Task: estimate the r²SCAN result for Y5In in Amm2.
Answer: total magnetic moment per atom 0.00 μB/atom

Q: What does r²SCAN+U give for Sr₂LaTi₂O₇ in Cm?
A: The total magnetic moment per atom is 0.08 μB/atom.

Q: What does r²SCAN give for Ba₂Co₂Ge₂C in P-1?
A: The total magnetic moment per atom is 0.00 μB/atom.

Q: What does r²SCAN+rVV10 give for EuOI in P4/nmm?
A: The total magnetic moment per atom is 2.00 μB/atom.

Q: What does r²SCAN give for Ni₈IrS₈ in Fm-3m?
A: The total magnetic moment per atom is 0.21 μB/atom.

Task: estimate the r²SCAN result for YRh2Bi in P4/mmm.
Answer: total magnetic moment per atom 0.12 μB/atom

Q: What does r²SCAN give for Ca₆GaAl₂ in Immm?
A: The total magnetic moment per atom is 0.10 μB/atom.

Task: estimate the r²SCAN result for AlB2-type UB₂.
Answer: total magnetic moment per atom 0.40 μB/atom

Q: What does r²SCAN give for V2FeRh in P4/mmm?
A: The total magnetic moment per atom is 0.21 μB/atom.

Task: estimate the r²SCAN result for Nb₄CrSi₃ in I4/mcm.
Answer: total magnetic moment per atom 0.00 μB/atom

Q: What does r²SCAN+U give for Ni2ScGeO6 in P1?
A: The total magnetic moment per atom is 0.00 μB/atom.

Task: estimate the r²SCAN+rVV10 result for V₂Te₃Se in Pm.
Answer: total magnetic moment per atom 0.00 μB/atom